Formula & Symmetry & Case & Functional & Average outward breathing displacement of the defect's nearest neighbours [Å] & Largest host-atom relaxation distance [Å] \\
\hline
In2GaP3 & P3m1 & neutral Ga vacancy, under +0.5% of biaxial strain in the (0001) plane ({111} on the underlying cubic axes), 24-atom cell & DFT-PBEsol & -0.145 & 0.491 \\
cubic ordered Hf$_{0.75}$Zr$_{0.25}$N & Pm$\bar{3}$m & $\mathrm{Vac_{N}}^{×}$ (next to 6 Hf), supercell of 32 atoms & DFT-r2SCAN & -0.035 & 0.045 \\
rhombohedral ordered GaTe$_{0.5}$Se$_{0.5}$ & R3m & $\mathrm{Vac_{Ga}}^{×}$ (next to 1 Ga and 3 Te), supercell of 28 atoms & PBE+D3(BJ) & -0.670 & 1.460 \\
hexagonal Nb$_3$CN$_2$ & P$\bar{6}$m2 & $\mathrm{Vac_{N}}^{×}$, supercell of 24 atoms & DFT-r2SCAN & 0.027 & 0.028 \\
orthorhombic ordered Hf$_{0.75}$Zr$_{0.25}$O$_2$ & Pmm2 & $\mathrm{Vac_{Hf}}^{×}$ (site 2 of 2), supercell of 24 atoms & DFT-PBEsol & 0.183 & 0.248 \\
trigonal ordered Sn$_{0.375}$Ge$_{0.625}$ & P3m1 & $\mathrm{Sn_{Ge}}^{×}$ (site 4 of 5), supercell of 32 atoms & DFT-PBE & 0.105 & 0.121 \\
monoclinic ordered Zr$_{0.5}$Ti$_{0.5}$O$_2$ & Pc & $\mathrm{Vac_{Zr}}^{×}$, supercell of 24 atoms & DFT-PBEsol & 0.253 & 1.021 \\
tetragonal RbH (rubidium hydride) & I4/mmm & $\mathrm{Vac_{Rb}}^{×}$, 32-atom simulation cell, -2% equibiaxial strain parallel to (001) & DFT-PBEsol & 0.188 & 0.225 \\
orthorhombic Pb$_3$ZrTi$_2$O$_9$ & Pmm2 & $\mathrm{Vac_{O}}^{×}$ (site 5 of 6), supercell of 30 atoms & DFT-PBE & 0.006 & 0.146 \\
hexagonal SrHfCu$_{10}$ & P6/mmm & $\mathrm{Vac_{Cu}}^{×}$ (site 2 of 3), supercell of 36 atoms & DFT-r2SCAN & -0.002 & 0.254 \\
orthorhombic CoNi$_4$Si$_{10}$ & Immm & $\mathrm{Vac_{Ni}}^{×}$ (site 1 of 2), supercell of 30 atoms & DFT-PBEsol & -0.107 & 0.143 \\
rhombohedral PbCdTe$_2$ & R$\bar{3}$m & $\mathrm{Vac_{Pb}}^{×}$, supercell of 28 atoms & DFT-PBEsol & 0.053 & 0.095 \\